PET-MAD-S 1.6 (machine-learned potential) predicts that a 2D form of Ge2SeTe (uniaxial Δa/a0 = -1.5%, with a the shortest lattice vector) (remark: doubtful: it relaxed to a cell whose proportions differ from the given one's by over 8%) has an E_strained − E_unstrained of 0.410 meV per atom and a uniaxial stress as force per unit width (positive for tension) of -0.270 N/m.

PBEsol gives GdZn2 (space group Fd-3m, cubic) (+1% uniaxial strain parallel to [110]) an electronic DOS in a window of about ±0.2 eV centered on the Fermi energy of 0.638 states/eV per atom, a largest on-site spin moment of 6.822 μB, an E_strained − E_unstrained of 0.601 meV per atom and a uniaxial normal stress (compression negative) of 1.068 GPa.

HSE06+D3 gives PS3F (space group Pc) a shortest S nearest-neighbour distance of 1.888 angstrom and a d_max from S to its first coordination shell of 2.113 angstrom.

TASK predicts that Mg4SiGeO8 (space group F-43m, cubic) (+0.75% biaxial strain parallel to (001)) has a computed Eg (direct) of 5.963 eV.

GLLB-SC predicts that Hf2CN4 (space group P-3m1, trigonal) ((0001) biaxial strain, ε∥ = +3%, ε⊥ = 0) has an average electron effective mass of 0.90 m0.

HSE06 predicts that VInO4 (space group I41/a, tetragonal) has an E_f of -2.08 eV per atom.

vdW-DF-C09 predicts that NiCuO2 (space group R-3m, rhombohedral) (at the lattice parameters of CuFeO2) (remark: doubtful: a control may not isolate what it is meant to, or may not be quite as described) has a magnetic moment per atom of 0.23 μB/atom.

rVV10 predicts that CH4N2Te (space group P21212, orthorhombic) (under 0.5 GPa pressure) has a computed Eg (direct) of 1.649 eV.

PET-OMAD-S+D3(BJ) (machine-learned potential) predicts that Rb2CdSnTe4 (space group I-42m) has a lowest optical phonon frequency at Γ (imaginary shown as negative) of 34.94 cm-1.

r²SCAN+SOC predicts that Nb3Ta5N6 (space group C2/m, monoclinic) has an electronic DOS in a window of about ±0.4 eV centered on the Fermi energy of 0.329 states/eV per atom.

HSE06 gives K2ZrTiO6 (space group Cm) (-0.8% uniaxial strain along [100]) a d_max from O to its first coordination shell of 2.112 angstrom and a strain averaged over the two transverse directions of 0.225 %.

PET-OMat-S (machine-learned potential) gives Cu2InLuTe4 (space group P2/m, monoclinic) a bulk elastic modulus of 40 GPa.

TM predicts that HfPo (space group P63/mmc) has an electronic DOS in a window of about ±0.2 eV centered on the Fermi energy of 0.409 states/eV per atom and a mean magnitude of the group velocity on the Fermi surface of 2.381 10⁵ m/s.

HSE06 gives Mg2TaN3 (space group C2/c) (-0.75% uniaxial strain along [010]) an atomic volume of 12.2 A^3/atom.

SOGGA predicts that KrF3 (space group P21/c) has a computed electronic band gap of 2.55 eV.

r²SCAN predicts that In4SiO8 (space group C2/m, monoclinic) has a computed Eg (direct) of 1.922 eV.